First-principles data

formula & system & theory & remark & Bader charge on the attacked Si atom [e] & Bader charge of the leaving carbon [e] & AIM charge on the oxygen atom from the reactant molecule [e] & Bader effective charge of the H atom that undergoes transfer [e] \\
\hline
amorphous silicon oxycarbide with 9% C and no H (modelled as Si42C10O64) & reaction Si-C + H2O → Si-OH + H-C of one molecule with one Si-C bond, at one 1.89 Å bond picked as typical, with the attacked Si bonded to 2 O and 2 C, and the leaving C to 4 Si at angles of 84°, 103° and 112° to the bond, in the product & r²SCAN+rVV10 & the glass is a bond-switching model & 3.10 & -2.02 & -1.51 & 0.07 \\